First-principles data

ωB97M-V/SMD//B3LYP-D4 with no outer waters predicts that the aqueous conversion of [Hf(HPO4)(OH)4(H2O)]²⁻ (octahedral, singlet, ligand bound by 1 phosphoryl O, protonated at phosphoryl O) to [Hf(HPO4)(OH)4]²⁻ (octahedral, singlet, ligand bound by 2 phosphoryl O, protonated at phosphoryl O) (balanced by liquid water; ligand, in any protonation state: phosphate) (remark: not checked against measurements) has a standard-state Gibbs free energy change (25 °C) of 4.6 kJ mol⁻¹.
ωB97M-V//ωB97X-D3(BJ) predicts that the gas-phase DEA reaction LuBr3 + e⁻ → LuBr2⁻ + Br (remark: not checked against measurements) has a 0 K thermochemical threshold energy of 2.58 eV.
r2SCAN+rVV10 predicts that the etch step *SnF + HCl(g) → *SnF-Cl + H (on 1 F) (HCl splitting its H-Cl bond) on F-terminated rutile SnO2(110) with terminal and bridging fluorine densities of 4.7 and 4.7 nm⁻², respectively (in-plane supercell area: 1.29 nm2) (remark: not checked against measurements; sensitive to the slab's thickness) has a pre-reaction adsorption energy, negative for a bound state of -0.34 eV.
transition-state theory on r2SCAN+rVV10 predicts that tetrakis(dimethylamido)hafnium adsorbed on a full inhibitor layer of hexafluoroacetylacetone (enol) (bound by Hhfac → C5HO2F6* + ½ H2; 2.7 per nm²) on clean Cu(111) surface (10 Pa gas pressure, 1.48 nm² cell) (remark: not checked against measurements; with estimated vibrations) has a log10 θ_eq of the intact molecule at 250 °C, neglecting reactions of -9.9.
r2SCAN on r2SCAN+rVV10 geometries gives a surface Si atom (bonded to 3 Si, and to O of the adsorbate; 0.2 Å below the adsorbate-free surface's top heavy atom) beside reacted SiMe3(OMe) (split into C3H9OSi (on Si) and CH3 (on Si)) on bare Si(100), with buckled dimers (p(2×2)) (coverage 0.85 per nm²) (remark: other products may be lower) a ground-state Bader charge of Si of 0.94 e and a Bader charge of Si with the core hole (hole charge included) of -0.17 e.
ωB97M-V/SMD//B3LYP-D4 with no outer waters gives the aqueous [NbO(C2H6O7P2)(OH)(H2O)2] complex (distorted octahedral, singlet, ligand bound by 2 phosphoryl O, protonated at alcohol O and phosphoryl O ×2; ligand, in any protonation state: 1-hydroxyethane-1,1-diphosphonate) an E(HOMO) of -10.154 eV, a LUMO eigenvalue (state may have diffuse character) of 0.187 eV, an implicit-solvent free energy of solvation of -216.6 kJ mol⁻¹ and a net dipole moment of 13.27 D.
r2SCAN+rVV10 gives layered hexagonal (held flat) Zn0.67Mg0.33O with uncompensated vacancies on 6.25% of the O sites (stress-free, one quasi-random Zn32Mg16O45 cell) (remark: not checked against measurements) a total energy relative to the wurtzite structure of 60.3 meV per formula unit.
r2SCAN with HSE06 band edges gives Y replacing C in 4H-silicon carbide (2a site, 4-fold coordinated by Si, average neighbour distance 1.89 Å, with elemental reservoirs) (remark: not converged with the cell's size; not checked against measurements) a formation energy (E_F = E_g/2) of 9.29 eV and a favored charge state for the Fermi level at the gap center of 2 e.